DFT results

indium phosphide, O–Be defect pair (O$_{\mathrm{P}}$–Be$_{\mathrm{In}}$), q = +2, point group Cs by PBEsol at r2SCAN's lattice -> Be–O bond length at the defect (64-site supercell, single k-point) 1.491 Å